{"formula": "CaCO3", "sg": "P-1", "xc": "r2SCAN", "calculated band gap [eV]": 5.49}
{"formula": "triclinic RbNbO3", "xc": "HSE06", "calculated band gap [eV]": 5.07}
{"formula": "Ge3Sb4O12", "sg": "I-43d", "xc": "HSE06", "calculated band gap [eV]": 4.75}
{"formula": "Ca3NiTi8F40", "sg": "Cm", "xc": "PBE0", "calculated band gap [eV]": 6.00}
{"formula": "Ba7SrZn16O24", "sg": "Fmmm", "xc": "r²SCANh", "calculated band gap [eV]": 2.94}
{"formula": "ZnGaSbTe", "sg": "Pmn21", "xc": "HSE06", "calculated band gap [eV]": 1.49}
{"formula": "Sr3Ga2O6", "sg": "R-3m", "xc": "r2SCAN", "calculated band gap [eV]": 3.43}
{"formula": "SrLaAuSi3", "sg": "Fmmm", "xc": "r2SCAN", "calculated band gap [eV]": 0.00}
{"formula": "KNaGa2O4", "sg": "I-4", "xc": "HSE06", "calculated band gap [eV]": 4.58}
{"formula": "CsCuO", "sg": "Cmcm", "xc": "an optimally tuned hybrid with spin-orbit coupling", "calculated band gap [eV]": 3.00}
{"formula": "MgZn7O8", "sg": "Cm", "xc": "HSE06", "calculated band gap [eV]": 2.80}
{"formula": "HfNb5C6", "sg": "C2/m", "xc": "r2SCAN", "calculated band gap [eV]": 0.00}
{"formula": "Sr15MgGe16O48", "sg": "Cm", "xc": "r²SCANh", "calculated band gap [eV]": 2.19}
{"formula": "PbB2Se4", "sg": "P21/c", "xc": "DD-RSH-CAM with spin-orbit coupling", "calculated band gap [eV]": 1.65}
{"formula": "Mg3CdSe4", "sg": "P-43m", "xc": "DD-r²SCANH with spin-orbit coupling", "calculated band gap [eV]": 3.70}
{"formula": "Ni4Au2Si7", "sg": "C2/m", "xc": "r2SCAN", "calculated band gap [eV]": 0.00}